DFT results

1. SbVS4 (P63/mmc): PBE+D3(BJ) density 4.304 g/cm³, mean distance to the nearest neighbour 2.509 Å, lattice constant a 3.400 Å, lattice constant c 23.19 Å, mean distance from the S site to its 3 nearest neighbours 2.509 Å